[DFT-r2SCAN] Sc3NiBC3 in Cm: mean density of states in a window of roughly ±0.2 eV centred on EF = 0.356 states/eV per atom